First-principles data

With hybrid DFT (HSE06), we obtain for Sc on Zr's site in monoclinic ZrO2 (space group P21/c) (remark: this charge state isn't settled) a shortest Sc–O bond length, q = -1 of 2.07 Å and a distance of the Sc atom from the lattice site, charge -1 of 0.03 Å. Calculations on Sc_Ti in rutile TiO2 with DD-RSH-CAM yield a shortest Sc–O bond length, q = +1 of 1.97 Å, a distance of the Sc atom from the lattice site, charge +1 of 0.29 Å, a shortest Sc–O bond length, q = -1 of 2.07 Å and a distance of the Sc atom from the lattice site, charge -1 of 0.00 Å.